Simulation summary

formula & symmetry & case & theory & remark & result \\
\hline
indium gallium zinc oxide (InGaZnO$_{4}$) & No. 10 & vacancy on the Zn sublattice (VZn), Ga and Zn ordered in rows, charge -1, spin 1/2, about Cs symmetry, nucleus: In with 6 O at 2.13 to 2.23 Å, 2.21 Å from the atom with the most spin, mean of 2 alike & DD-PBE0 on HSE06 geometries & this charge is never the stable one; the isotropic part lacks core polarization & A$_{iso}$(¹¹⁵In) -169 MHz; ¹¹⁵In dipolar hyperfine coupling T (A∥ = A$_{iso}$ + 2T) 1.33 MHz \\
isolated system of one neutral phosphorus atom and one neutral hafnium atom & - & lowest electronic state found, relative to the separate atoms & scalar-relativistic Hartree-Fock & not checked against measurements & E$_{int}$ at R = 0.6 Å 830.1 eV; E$_{int}$ at R = 0.7 Å 489.9 eV; E$_{int}$ at R = 0.8 Å 306.6 eV \\
decomposition of adsorbed SiBrI to adsorbed SiBr and adsorbed I on silicon-terminated HfSi(210) (indexed with b < c < a) & - & - & harmonic transition-state theory on optB88-vdW//rev-vdW-DF2 & the same calculation in rev-vdW-DF2 missed its lab check on barriers & log10 k$_{fwd}$ (s⁻¹) at 200 °C 11.5; log10 k$_{fwd}$ (s⁻¹) at 300 °C 11.7; log10 k$_{fwd}$ (s⁻¹) at 400 °C 11.9; log10 of the reverse rate constant in s⁻¹ at 300 °C, per site at unit coverages 10.4 \\
H loss from cyclo[C(CHC)CHCCHCHCH]* to the surface, giving cyclo[C(CHC)CCCHCHCH]* + H*, on Ru(0001) & - & - & harmonic transition-state theory on rev-vdW-DF2 & this method missed its lab check on barriers & log10 k$_{fwd}$ (s⁻¹) at 200 °C 5.1; log10 k$_{fwd}$ (s⁻¹) at 300 °C 6.6; log10 k$_{fwd}$ (s⁻¹) at 400 °C 7.7; log10 of the reverse rate constant in s⁻¹ at 300 °C, per site at unit coverages 7.1 \\
(0001)-oriented β-Si$_{3}$N$_{4}$ covered by OH and NH species at respective areal densities of 6.0 and 6.0 per nm² & - & etch step (*N)2(*NH)SiF + H2O(g) → (*N)2SiF(OH)···*NH2 (H2O adding across the Si-N back bond (to *NH)), 1.50 nm² cell & rev-vdW-DF2//r2SCAN+rVV10 & not checked against measurements; the surface is metastable, as it has a lower form & adsorption energy ΔE$_{ads}$ of the unreacted species (more negative = more strongly bound) -0.54 eV; energy of the product state with respect to the non-interacting reactants 0.57 eV \\
an O vacancy in amorphous In-Ga oxide (In:Ga = 1:2) & - & 180-atom sample no. 3 & r2SCAN + transition-state theory & a learned potential made the glass; not checked against measurements & log10 of the defect diffusion coefficient in cm²/s for charge state +2 at 100 °C -14.8; log10 of the defect diffusion coefficient in cm²/s for charge state +2 at 200 °C -11.8; log10 of the defect diffusion coefficient in cm²/s for charge state +2 at 300 °C -9.9; log10 of the defect diffusion coefficient in cm²/s for charge state +2 at 400 °C -8.6 \\
Br$_{2}$ on unpassivated, bare Cu(111) & - & coverage 1.14 per nm², reacted: split into 2 × Br (on Cu), 1 Br-Br bond opened & r2SCAN+rVV10 & - & min. d(Br–Cu), adsorbate Br to surface Cu 2.48 angstrom \\
C54 titanium disilicide & - & substitutional N impurity at the Si site (NSi) & PBEsol & not checked against measurements & relaxation volume ΔV$_{rel}$ -6.0 Å³; slope of the defect formation energy versus biaxial strain in the (001) plane (tensile positive) 65 meV/%; strain derivative of the defect formation energy under uniaxial tension along [100] 19 meV/% \\
Mg_Ir in IrAl(110) (Al/Ir-terminated, site depth 2.3 Å) & - & - & RPBE on rescaled rev-vdW-DF2 geometries & the same calculation in rev-vdW-DF2 missed its lab check on pure metals & ΔE$_{sub}$ (Mg from Mg(s), Ir to Ir(s)) 1.22 eV; energy of segregation from the corresponding site 4.4 Å deep to this site (negative if favorable) -0.63 eV \\
XeF$_{2}$ on the Si(100)-(2×1):F surface, one F on every dimer atom & - & coverage 0.85 per nm², intact & r2SCAN+rVV10 & at best metastable, as a reacted form is lower in r2SCAN+rVV10 & shortest nonbonded distance from F of the adsorbed species to Si of the substrate surface 2.94 angstrom; largest Xe-F bond length change, adsorbed minus free molecule 0.065 angstrom \\
reaction Ir(hfac)(CO)2* + O* → Ir(CO)2* + CF3C(O)2CHC(CF3)O* on Ir(211) & - & hfac: hexafluoroacetylacetonate & rev-vdW-DF2 & this method missed its lab check; the path may rise further; only an estimate, as no saddle converged & E$_{a}$ relative to separately adsorbed reactants 1.79 eV \\
SiOCH, modeled as methylated amorphous SiO$_{2}$ with 2.8 Si-CH$_{3}$ and 1.4 OH per nm² & - & reaction O-H* + Ru(cymene)(chd) → O-Ru(cymene)(chd·H)* (Ru(cymene)(chd) = (1,3-cyclohexadiene)(p-cymene)ruthenium) at a full inhibitor layer of (dimethylamino)trimethylsilane (bound by SiMe3(NMe2) + H* → SiC3H9* + C2H7N; 0.7 per nm²), 1.45 nm² cell, gas at 10 Pa & transition-state theory on rev-vdW-DF2//r2SCAN+rVV10 & not checked against measurements; from a constrained structure, not a true saddle; one patch of a glass that a learned potential made; the product can fall back, so it assumes a further step that takes 1 s; the slab may have a lower form; with estimated vibrations & common logarithm of the net per-site reaction rate in s⁻¹ at 150 °C, competition from other reactions ignored -15.6; common logarithm of the net per-site reaction rate in s⁻¹ at 250 °C, competition from other reactions ignored -14.9; common logarithm of the net per-site reaction rate in s⁻¹ at 350 °C, competition from other reactions ignored -15.1 \\
P(ads) on Al-terminated gamma-TiAl(110) & - & - & optB88-vdW//rev-vdW-DF2 & the same calculation in rev-vdW-DF2 missed its lab check & formation energy (reference species: PH$_{3}$(g), H$_{2}$(g)) -1.49 eV \\
the gas-phase reaction Al(NEt2)3 → AlH(NEt2)2 + EtN=CHMe & - & - & transition-state theory on PBE0-D3(BJ) & not checked against measurements; the saddle lies below the separated products & log10 of the high-pressure-limit unimolecular rate constant k∞ in s⁻¹ at 200 °C -3.6; log10 of the high-pressure-limit unimolecular rate constant k∞ in s⁻¹ at 300 °C -0.7; log10 of the high-pressure-limit unimolecular rate constant k∞ in s⁻¹ at 400 °C 1.4 \\
clean Ge(001) 2×1 & - & reaction SiH2Cl2(g) → SiHCl2* + H* (dissociative adsorption) at the two atoms of one dimer (bare Ge and bare Ge), 2.56 nm² cell & RPBE//r2SCAN+rVV10 & not checked against measurements & E$_{ads}$ of the unreacted molecule (negative = bound) 0.15 eV; overall reaction energy, from the separated reactants to the product -0.82 eV \\
amorphous indium gallium oxide with an atomic In:Ga ratio of 1:1 & - & Ga atom (bonded to 5 O; 3.54 Å from the defect) at an O vacancy (charge 0; the missing O was bonded to 2 In and 1 Ga; nearest metals In at 1.8 Å, In at 2.3 Å, Ga at 3.0 Å, Ga at 3.1 Å and Ga at 3.3 Å) & LAK on r2SCAN geometries & such values missed their lab check; a learned potential made the glass & C_Q (e²qQ/h) of ⁷¹Ga 8.5 MHz \\